DFT results

Y$_{4}$Bi$_{2}$Sb [I$\bar{4}$2d, #122] was studied in r2SCAN+rVV10, where its worst-axis ρ$_{0λ}$ equals 84.8 ×10⁻¹⁶ Ω m² and its transport spin polarization equals 44 %.
Within r2SCAN, LaEuH$_{5}$ [I4$_{1}$md, #109] is found to have a worst-axis ρ$_{0λ}$ of 95.7 ×10⁻¹⁶ Ω m² and a transport spin polarization of -29 %.